Simulation summary

F-terminated m-HfO2(-111) (18.3 F nm⁻²), F atom (bonded to B; one of 2 alike) of intact adsorbed BF3, 0.76 nm⁻² coverage | PBEsol ΔSCF on r2SCAN+rVV10 geometries (remark: its lab check passed, but had no case like this; the surface is metastable, as it has a lower form; a bond of the surface opens) | E_B(F 1s) (adsorbate-free surface E_vac = 0, calibrated to one experimental line) 692.69 eV